Calculated properties

| Formula | Space group | Case | Theory | Average volume per atom [Å³/atom] |
|---|---|---|---|---|
| B4N3As | P3m1 | +2.4% biaxial strain in the (0001) plane | DFT (PBEsol) | 8 |
| cubic Cr2Co | Fd-3m, No. 227 | -1% biaxial strain in the (111) plane | mBEEF | 11 |